- H-terminated 4H-SiC(0001) (one H per surface Si atom), etch step (*C)3Si• + Cl2(g) → (*C)3SiCl + Cl(g) (the dangling bond taking Cl from Cl2), simulation box with 0.98 nm² in-plane area: HSE06-D3(BJ)//r2SCAN+rVV10 (remark: not checked against measurements; its electronic state is in doubt; on the hexagonally stacked one of this polytype's two terraces) desorption energy E_des of the volatile product 0.24 eV
- the reaction Ti(CH3)Cl3* → Ti(CH3)Cl2* + Cl* on Al-terminated Al3Ti(110): rev-vdW-DF2 (remark: this method puts whole depositions too far uphill) energy of reaction with all species adsorbed separately 0.40 eV
- Ga on Al's site near the interface of amorphous Al2O3 on amorphous InGa3Zn2O8, 1.2 Å into the amorphous Al2O3 from interface 2, at a site bonded to 4 O: HISS (remark: one site in one model; shallow levels aren't counted; includes a wider rearrangement of the stack) thermodynamically stable charge state for all Fermi levels in the gap of amorphous InGa3Zn2O8 0.00 e
- amorphous InGaZnO4 with 6.9 OH/nm², band of the rock of CH3 bonded to C (mixed with the C-C stretch of CH3 bonded to C; the 3rd highest in wavenumber of 4 such; 2 modes per cell) at the reacting site before the step O-AlMe(OiPr)* + H2O → O-Al(OH)(OiPr)* + CH4 (earlier: AlMe2(OiPr) monomer binds at O-H and loses Me as CH4), computational cell 1.2 nm² in area: r2SCAN+rVV10 (remark: not checked against measurements; one small patch, and a learned potential made the glass) IIR per cell (E ⊥ surface) 1.1 km/mol
- V_O with 2 La replacing 2 adjacent Hf near the a-HfO2/a-SiO2 interface, at a depth of 2.7 Å in amorphous HfO2 from interface 1: DFT-HSE06 (remark: one site in one model) net spin magnetic moment in charge state +2 0.00 μ_B
- Ru(0001), with a quarter layer of O in hcp hollows (2×2), band of the torsion of CH3 bonded to N (mixed with the symmetric Ru-N stretch of N bonded to two C and two Ru; motion of the slab's own bonds; one mode per cell) at the reacting site after the step SiMe3(NMe2) → SiMe3* + NMe2*, computational cell 1.0 nm² in area: r2SCAN+rVV10 (remark: the product may have lower forms) relative contribution of the named vibration to the band 31 %
- a shorted capacitor of tetragonal (P4mm) PbZr0.5Ti0.5O3 (001) between Ir-ended IrAl(001) electrodes, 17 cation planes thick, ending in (Zr,Ti)O2, ordered alloy, CsCl-type IrAl strained to fit the film, abrupt single-domain model: PBEsol on r2SCAN+rVV10 geometries (remark: the same calculation in r2SCAN+rVV10 missed its lab check; the electrode is strained by up to 5.7%; sensitive to the k-mesh; carriers spilled into the film in r2SCAN+rVV10, so barriers and fields reflect a pinned band edge, not the interface; includes any change in the interface's bonding) change in electron barrier height on polarisation reversal (pointing away from the electrode minus towards it) 1.19 eV
- amorphous Ga2O3, Ga atom (with a share of the trapped electrons; neighbours O at 1.91, 2.03, 2.05 and 2.19 Å; nearest metal Ga at 2.51 Å; 1.6 Å from the defect) at an O vacancy (charge 0; the missing O was bonded to 3 Ga; nearest metals Ga at 1.6 Å, Ga at 1.6 Å, Ga at 2.7 Å, Ga at 3.1 Å and Ga at 3.6 Å): LAK on r2SCAN geometries (remark: such values missed their lab check; a learned potential made the glass) ⁷¹Ga NMR quadrupolar coupling parameter C_Q -30.5 MHz, quadrupole asymmetry parameter η 0.32
- substitutional nitrogen (N_O) near the interface in an amorphous Al2O3-on-InGaZn4O7 stack, both layers amorphous, distance to interface 1 = 0.3 Å, in a-Al2O3, nearest neighbors 1 × Al, 1 × Ga, 2 × Zn: DFT-r2SCAN (remark: one site in one model; includes a wider rearrangement of the stack; not converged with the cell's size; the same calculation in HSE06 missed its lab check) effective U for charge state 0 0.36 eV
- silylation channel of the gas-phase GeH4 + SiH2Cl2 reaction leading to GeH3SiHCl2 + H2: ωB97X-D3(BJ) molar reaction entropy ΔrS at T = 298 K and p = 1 bar -9.8 J/(mol K), ΣZPE(products) − ΣZPE(reactants) -11.5 kJ/mol
- amorphous In-Ga-O with In:Ga = 1:5, O atom (bonded to 1 In and 2 Ga; 2.38 Å from the defect) at interstitial H (charge -1; as H on metal; nearest metals Ga at 1.5 Å, In at 2.5 Å, Ga at 2.8 Å, Ga at 2.9 Å and Ga at 3.2 Å): DFT-r2SCAN (remark: such values missed their lab check; a learned potential made the glass; usually not the lowest form at this charge) ¹⁷O quadrupolar coupling constant C_Q -5.05 MHz, quadrupole asymmetry parameter η 0.88
- amorphous In-Zn-O with In:Zn = 1:2, Zn atom (with a share of the trapped electrons; neighbours O at 1.93 and 2.00 Å; nearest metal Zn at 2.55 Å; 1.6 Å from the defect) at an O vacancy holding one H (charge -1; as H on metal; the missing O was bonded to 4 Zn; nearest metals Zn at 1.6 Å, Zn at 1.6 Å, Zn at 1.8 Å, Zn at 2.1 Å and Zn at 3.3 Å): HSE06 ΔSCF on r2SCAN geometries (remark: not checked against measurements; a learned potential made the glass; it may ionize in a larger cell; metals trap two of the electrons, and in HSE06 such forms are almost never as stable as charge +1; without the cell's charged background, about 0.2 eV higher per unit of positive charge) XPS chemical shift ΔEb of the Zn 2p level relative to its mean in the defect-free film 0.36 eV
- tetragonal (P42/nmc) HfO2 with La on 3.12% of the cation sites and V on 3.12% of the cation sites, stress-free, one quasi-random Hf30LaVO64 cell: r2SCAN+rVV10 (remark: not checked against measurements; the tetragonal cell is distorted, and is tetragonal only on average) shortest axis of the pseudocubic unit cell 5.069 angstrom, pseudocubic lattice parameter bpc, with apc ≤ bpc ≤ cpc 5.077 angstrom, longest pseudocubic lattice parameter 5.216 angstrom
- hexagonal tantalum mononitride (TaN) (space group P-62m, hexagonal), Au-for-Ta substitution, most stable of the symmetry-inequivalent sites: DFT-r2SCAN (remark: not checked against measurements; may not be converged with the cell's size) dissolution energy of Au with elemental bulk Au and Ta as reference states 5.30 eV
- rock-salt magnesia, Li-for-Mg substitution, total spin moment of 1 μB in the 0 charge state and 0 μB in the -1 charge state: DD-r2SCAN (remark: from an extrapolated curve; such barriers missed their lab check, and real ones can be far lower) classical hole capture barrier at charge -1 from the configuration coordinate diagram 0.00 eV, activation barrier for capture of a hole at charge -1, Marcus model 0.00 eV
- a single Ta adatom at a B step (with a triangular microfacet) of Re(0001): r2SCAN+rVV10 (remark: this method missed its lab check on metal adatoms) energy change on adsorbing a free atom at the step's foot (negative if bound) -8.326 eV